First-principles data

transition-state theory on HSE06-D3(BJ) on r2SCAN+rVV10 geometries gives one S atom on a free-standing trigonal prismatic (1H) WSe2 monolayer with one top-plane Se atom removed (remark: not checked against measurements; bonds of the sheet break open; the atom probably desorbs more easily than it passes; rough, by a factor of ten or more; no tunnelling) a log10 of the penetration rate constant in s⁻¹ from the landing site when arriving from above, 25 °C of -114.5 and a log10 of the penetration rate constant in s⁻¹ from the landing site when arriving from above, 400 °C of -43.4.
transition-state theory on rev-vdW-DF2 on r2SCAN+rVV10 geometries predicts that one H2O molecule on free-standing monolayer h-BN with a four-atom hole (one N and its three neighbours) whose 6 rim atoms each carry one H (remark: not checked against measurements; rough, by a factor of ten or more; no tunnelling) has a log10 k (through-sheet barrier-crossing rate k in s⁻¹ per opening, from gas at 1 bar, 25 °C) of -6.1 and a log10 k (through-sheet barrier-crossing rate k in s⁻¹ per opening, from gas at 1 bar, 400 °C) of -0.2.
transition-state theory on r2SCAN+rVV10 predicts that a single H atom on free-standing monolayer 1H-WS2 with two S vacancies, one per face, as close together as possible (remark: not checked against measurements; only between two bound sites, not for getting free; leaving the opening costs more; rough, by a factor of ten or more; no tunnelling) has a log10 of the hopping rate in 1/s over the barrier through the sheet, from the landing position at 25 °C of 2.3, a decadic log of the Arrhenius prefactor (s⁻¹) for penetration from where it lands at 25 °C of 12.1, a log10 of the hopping rate in 1/s over the barrier through the sheet, from the landing position at 400 °C of 8.3 and a decadic log of the Arrhenius prefactor (s⁻¹) for penetration from where it lands at 400 °C of 12.7.
transition-state theory on rev-vdW-DF2 on r2SCAN+rVV10 geometries predicts that one Br atom on free-standing graphene with an O-substituted divacancy (4 rim atoms replaced) (remark: not checked against measurements; bonds of the sheet break open; the atom probably desorbs more easily than it passes; rough, by a factor of ten or more; no tunnelling) has a log10 of the hopping rate in 1/s over the barrier through the sheet, from the landing position at 25 °C of -43.2 and a log10 of the hopping rate in 1/s over the barrier through the sheet, from the landing position at 400 °C of -13.0.
transition-state theory on rev-vdW-DF2 on r2SCAN+rVV10 geometries gives Cl (one atom) on suspended graphene containing a divacancy (remark: not checked against measurements; bonds of the sheet break open; rough, by a factor of ten or more; no tunnelling) a log10 of the hopping rate in 1/s over the barrier through the sheet, from the landing position at 25 °C of -19.9 and a log10 of the hopping rate in 1/s over the barrier through the sheet, from the landing position at 400 °C of -2.1.
transition-state theory on r2SCAN+rVV10 gives the system of one He atom and a single unsupported 1H-MoSe2 sheet without defects (remark: not checked against measurements; rough, by a factor of ten or more; no tunnelling) a log10 k (through-sheet barrier-crossing rate k in s⁻¹ per opening, from gas at 1 bar, 25 °C) of -71.7, a log10 of the pre-exponential factor in s⁻¹ for permeation per pore from the gas at 1 bar and 25 °C of 5.9, a log10 k (through-sheet barrier-crossing rate k in s⁻¹ per opening, from gas at 1 bar, 400 °C) of -28.0 and a log10 of the pre-exponential factor in s⁻¹ for permeation per pore from the gas at 1 bar and 400 °C of 6.4.
transition-state theory on HSE06-D3(BJ) on r2SCAN+rVV10 geometries gives one Si atom on a free-standing trigonal prismatic (1H) WS2 monolayer with one top-plane S atom removed (remark: not checked against measurements; bonds of the sheet break open; the atom probably desorbs more easily than it passes; assumes that the spin changes freely; rough, by a factor of ten or more; no tunnelling) a log10 of the penetration rate constant in s⁻¹ from the landing site when arriving from above, 25 °C of -62.3 and a log10 of the penetration rate constant in s⁻¹ from the landing site when arriving from above, 400 °C of -20.6.
transition-state theory on HSE06-D3(BJ) on r2SCAN+rVV10 geometries predicts that one selenium atom on free-standing monolayer hexagonal BN with a Stone–Wales defect (after relaxation the defect differs on its two sides, one called upper) (remark: not checked against measurements; bonds of the sheet break open; new bonds form within the sheet; a lower site may be missing; the atom heals the defect; the atom probably desorbs more easily than it passes; rough, by a factor of ten or more; no tunnelling) has a log10 of the penetration rate constant in s⁻¹ from the landing site when arriving from above, 25 °C of -40.5 and a log10 of the penetration rate constant in s⁻¹ from the landing site when arriving from above, 400 °C of -11.2.
transition-state theory on r2SCAN+rVV10 gives a single N atom on free-standing monolayer 1H-WS2 with two S vacancies, one per face, as close together as possible (remark: not checked against measurements; bonds of the sheet break open; only between two bound sites, not for getting free; leaving the opening costs more; rough, by a factor of ten or more; no tunnelling) a log10 of the hopping rate in 1/s over the barrier through the sheet, from the landing position at 25 °C of 7.3, a decadic log of the Arrhenius prefactor (s⁻¹) for penetration from where it lands at 25 °C of 13.2, a log10 of the hopping rate in 1/s over the barrier through the sheet, from the landing position at 400 °C of 10.5 and a decadic log of the Arrhenius prefactor (s⁻¹) for penetration from where it lands at 400 °C of 13.1.
transition-state theory on RPBE-D3(0) on r2SCAN+rVV10 geometries gives a free-standing graphene sheet with one N atom on it and a V6 pore (one missing hexagon) whose 6 edge atoms are replaced by O (remark: not checked against measurements; bonds of the sheet break open; only between two bound sites, not for getting free; leaving the opening costs more; rough, by a factor of ten or more; no tunnelling) a log10 of the hopping rate in 1/s over the barrier through the sheet, from the landing position at 25 °C of 6.6 and a log10 of the hopping rate in 1/s over the barrier through the sheet, from the landing position at 400 °C of 10.2.
transition-state theory on r2SCAN+rVV10 predicts that one Ar atom on free-standing monolayer 1H-WS2 with a vacancy of one W and three of its S neighbours (cut from the upper face) (remark: not checked against measurements; the defect has reconstructed, with an atom moved to another site; rough, by a factor of ten or more; no tunnelling) has a log10 k (through-sheet barrier-crossing rate k in s⁻¹ per opening, from gas at 1 bar, 25 °C) of -62.2, a log10 of the pre-exponential factor in s⁻¹ for permeation per pore from the gas at 1 bar and 25 °C of 5.7, a log10 k (through-sheet barrier-crossing rate k in s⁻¹ per opening, from gas at 1 bar, 400 °C) of -24.2 and a log10 of the pre-exponential factor in s⁻¹ for permeation per pore from the gas at 1 bar and 400 °C of 5.9.
transition-state theory on r2SCAN+rVV10 gives one Cl atom on free-standing monolayer 1H-WS2 with two S vacancies, one in each face and as close as they can be (remark: not checked against measurements; bonds of the sheet break open; the atom probably desorbs more easily than it passes; rough, by a factor of ten or more; no tunnelling) a log10 of the hopping rate in 1/s over the barrier through the sheet, from the landing position at 25 °C of -54.7, a decadic log of the Arrhenius prefactor (s⁻¹) for penetration from where it lands at 25 °C of 12.4, a log10 of the hopping rate in 1/s over the barrier through the sheet, from the landing position at 400 °C of -17.2 and a decadic log of the Arrhenius prefactor (s⁻¹) for penetration from where it lands at 400 °C of 12.5.